Simulation summary

DFT-r2SCAN gives an O-on-N substitution (site 2 of 4) in NbW4CN4 [P3m1, No. 156] (1 in 16) a unit-cell parameter a of 2.896 Å, a cell length c of 14.46 Å, a ⟨d_NN⟩ (dopant site, 6-fold coordination) of 2.338 Å and a relative change in volume per atom of 1.071 %.